## Na4AsBr (space group #139), -3% (001) biaxial strain, out-of-plane dimension fixed
LDA results
lowest optical phonon at the zone centre (negative if imaginary): -33.84 cm⁻¹

## L12 FePd3
GGA-PBE results
lowest optical phonon at the zone centre (negative if imaginary): 125.3 cm⁻¹

## ferroelectric LiNbO3 (space group #161), +3% (0001) biaxial strain, out-of-plane dimension fixed
LDA results
lowest optical phonon at the zone centre (negative if imaginary): 135.7 cm⁻¹

## MoNiSi (space group #216)
SevenNet-0 (machine-learned potential) results
lowest optical phonon at the zone centre (negative if imaginary): 188.4 cm⁻¹

## Ni2Mo (space group #194)
EAM (force field) results
lowest optical phonon at the zone centre (negative if imaginary): 60.29 cm⁻¹

## AlB2-type VB2 (space group #191), under uniaxial strain of +1.6% in the [1-100] direction, other dimensions fixed
GGA-PBEsol results
lowest optical phonon at the zone centre (negative if imaginary): 462.4 cm⁻¹

## RbO4Cl (space group #63)
MACE-MPA-0 (machine-learned potential) results
lowest optical phonon at the zone centre (negative if imaginary): -31.00 cm⁻¹

## InN (space group #216), under uniaxial strain of +3% in the [110] direction, other dimensions fixed
GGA-PBEsol results
lowest optical phonon at the zone centre (negative if imaginary): 426.5 cm⁻¹

## CSi2N4 (space group #11)
GGA-PBEsol results
lowest optical phonon at the zone centre (negative if imaginary): -64.06 cm⁻¹
mean electronic relative permittivity: 4.823
long-wavelength refractive index (mean over directions): 2.196

## TaAl (space group #65)
rev-vdW-DF2 results
lowest optical phonon at the zone centre (negative if imaginary): 165.2 cm⁻¹

## Al2NP (space group #156), in the Ga2NP lattice
GGA-PBE results
lowest optical phonon at the zone centre (negative if imaginary): 150.8 cm⁻¹

## In3Al3N5P (space group #156)
PET-OMat-S (machine-learned potential) results
lowest optical phonon at the zone centre (negative if imaginary): 47.32 cm⁻¹